1. gas-phase reaction between WF6 and SiF2 yielding the insertion product W(SiF3)F5: PBE0-D3(BJ)//ωB97X-D3(BJ) (ωB97X-V for some structures) (remark: the same calculation in ωB97M-V missed its lab check on activation energies) ΔH‡ (298 K, singlet path, vs. separated reactants) 46.9 kJ/mol
2. gas-phase reaction RuF3 + NH3 → RuF2(NH2) + HF: r²SCAN-D4//PBE0-D3(BJ) (remark: not checked against measurements; the saddle lies below the separated products; the reactants first form a complex; the products need a change of spin; the barrier from the reactants' complex may be much higher) one-step activation enthalpy at 298 K relative to the separated reactants -53.6 kJ/mol
3. gas-phase reaction BH2(OMe) → BH + MeOH: PBE0-D3(BJ) (remark: not checked against measurements; the saddle lies below the separated products) one-step activation enthalpy at 298 K 454.5 kJ/mol, Δ‡S (one step, 298 K, 1 bar) 12 J/(mol K)
4. gas-phase reaction CH3C(O)OH + SiH(NH2)3 → H2 + Si(NH2)3(OC(O)(CH3)), second reactant: a molecular model of a hydride on nitride; surface modeled: silicon nitride: r²SCAN-D4//ωB97X-D3(BJ) (remark: not checked against measurements) ΔH‡ (298 K, singlet path, vs. separated reactants) 54.0 kJ/mol
5. the gas-phase reaction GaH2(NiPr2) → GaH3 + iPrN=CMe2: ωB97M-V//PBE0-D3(BJ) (remark: not checked against measurements) one-step activation enthalpy at 298 K 132.4 kJ/mol, Gibbs free energy of activation at 298 K and 1 bar (one step) 134 kJ/mol, Gibbs free energy of activation at 500 K and 1 bar (one step) 134 kJ/mol, Gibbs free energy of activation at 700 K and 1 bar (one step) 134 kJ/mol
6. the gas-phase reaction Al(CH3)I2 → AlI + CH3I: r²SCAN-D4//PBE0-D3(BJ) (remark: the same calculation in ωB97M-V missed its lab check on main-group barriers; the program warned about an electronic state) ΔH‡(298 K), single step 367.5 kJ/mol
7. gas-phase reaction ZrF4 + H2O → ZrF3(OH) + HF: ωB97M-V//PBE0-D3(BJ) (remark: not checked against measurements; the saddle lies below the separated products; the barrier from the reactants' complex may be much higher) one-step activation enthalpy at 298 K relative to the separated reactants 5.1 kJ/mol, single-step activation free energy from separated reactants at 298 K and 1 bar 44 kJ/mol, single-step activation free energy from separated reactants at 500 K and 1 bar 71 kJ/mol, single-step activation free energy from separated reactants at 700 K and 1 bar 99 kJ/mol
8. gas-phase reaction AlH2(NEtMe) → AlH3 + MeN=CHMe: CCSD(T)//PBE0-D3(BJ) (remark: not checked against measurements; the saddle lies below the separated products) one-step activation enthalpy at 298 K 145.9 kJ/mol
9. the gas-phase reaction Mo(NtBu)2(NMe2)2 + SiH4 → Mo(NtBu)2H(NMe2) + SiH3(NMe2): ωB97M(2)//ωB97M-V (remark: not checked against measurements; a lower saddle may have been missed) one-step activation enthalpy at 298 K relative to the separated reactants 37.1 kJ/mol
10. gas-phase reaction Sc(Me-amd)3 → Sc(Me-amd)2(CH3) + CH3NCNCH3, Me-amd: N,N'-dimethylacetamidinate: rev-vdW-DF2//PBE0-D3(BJ) (remark: the same calculation in ωB97M-V missed its lab check on main-group barriers; the saddle lies below the separated products; a bond opens before this saddle, over an unknown barrier) ΔH‡(298 K), single step 222.1 kJ/mol
11. gas-phase reaction BBr3 + HF → BFBr2 + HBr: r²SCAN-D4//PBE0-D3(BJ) (remark: not checked against measurements; the barrier from the reactants' complex may be much higher) one-step activation enthalpy at 298 K relative to the separated reactants 40.0 kJ/mol
12. gas-phase reaction Ga(OMe)3 → GaH(OMe)2 + HCHO: ωB97M(2)//PBE0-D3(BJ) (remark: not checked against measurements) one-step activation enthalpy at 298 K 173.2 kJ/mol
13. gas-phase abstraction Rh(acac)(cod) + OH → Rh(CH3C(O)CHC(CH2)O)(cod) + H2O, acac: acetylacetonate, cod: 1,5-cyclooctadiene: r²SCAN-D4//ωB97X-D3(BJ) (remark: the same calculation in ωB97M-V missed its lab check on activation energies; part of the path wasn't followed, so the barrier may be higher) activation enthalpy at 298 K relative to the separated reactants on the doublet surface -40.5 kJ/mol
14. the gas-phase reaction Sn(tBu)(NMe2)3 + H2O → Sn(NMe2)3(OH) + isobutane: r²SCAN-D4//PBE0-D3(BJ) (remark: not checked against measurements; the barrier from the reactants' complex may be much higher) one-step activation enthalpy at 298 K relative to the separated reactants 125.2 kJ/mol
15. gas-phase reaction TaBr5 + SiH4 → TaHBr4 + SiH3Br: CCSD(T)//PBE0-D3(BJ) (remark: not checked against measurements) one-step activation enthalpy at 298 K relative to the separated reactants 70.8 kJ/mol
16. gas-phase reaction TeH(NEtMe) → Te + HNEtMe: ωB97M-V//PBE0-D3(BJ) (remark: not checked against measurements; the products need a change of spin) one-step activation enthalpy at 298 K 138.7 kJ/mol, Gibbs free energy of activation at 298 K and 1 bar (one step) 141 kJ/mol, Gibbs free energy of activation at 500 K and 1 bar (one step) 142 kJ/mol, Gibbs free energy of activation at 700 K and 1 bar (one step) 144 kJ/mol
17. gas-phase protolysis Pt(CH3)2(cod) + HI → Pt(CH3)(cod)I + CH4, cod: 1,5-cyclooctadiene: r²SCAN-D4//ωB97X-D3(BJ) (remark: the same calculation in ωB97M-V missed its lab check on activation energies) ΔH‡ (298 K, singlet path, vs. separated reactants) 7.7 kJ/mol
18. gas-phase reaction CH2CHCHCCH2 → CH2CCHCCH + H2: rev-vdW-DF2//PBE0-D3(BJ) (remark: the same calculation in ωB97M-V missed its lab check on main-group barriers) ΔH‡(298 K), single step 312.1 kJ/mol
19. gas-phase reaction SiF2(CH3)2 → SiF2CH2 + CH4: r²SCAN+rVV10//PBE0-D3(BJ) (remark: the same calculation in ωB97M-V missed its lab check on main-group barriers) ΔH‡(298 K), single step 366.0 kJ/mol
20. gas-phase reaction between SiH2I2 and SiCl2 yielding the insertion product SiH2ISiCl2I: PW6B95-D3(BJ)//ωB97X-D3(BJ) (remark: the same calculation in ωB97M-V missed its lab check on activation energies) ΔH‡ (298 K, singlet path, vs. separated reactants) 17.4 kJ/mol
21. gas-phase reaction SiF(CH3)3 → Si(CH2)(CH3)2 + HF: CCSD(T)//PBE0-D3(BJ) (remark: the same calculation in ωB97M-V missed its lab check on main-group barriers; the saddle lies below the separated products) ΔH‡(298 K), single step 347.0 kJ/mol
22. bimolecular gas-phase exchange CuCl + Si2H6 → CuH + SiH3SiH2Cl: r²SCAN-D4//ωB97X-D3(BJ) (remark: not checked against measurements; the saddle lies below the separated products) ΔH‡ (298 K, singlet path, vs. separated reactants) -44.6 kJ/mol
23. the gas-phase ligand exchange SiCl4 + Al(CH3)3 → SiCl3CH3 + Al(CH3)2Cl: r²SCAN-D4//ωB97X-D3(BJ) (remark: not checked against measurements) ΔH‡ (298 K, singlet path, vs. separated reactants) 68.0 kJ/mol
24. gas-phase reaction Al(iPr)3 + H2O → Al(iPr)2(OH) + C3H8: CCSD(T)//PBE0-D3(BJ) (remark: not checked against measurements; the reactants first form a complex; the barrier from the reactants' complex may be much higher) one-step activation enthalpy at 298 K relative to the separated reactants -18.6 kJ/mol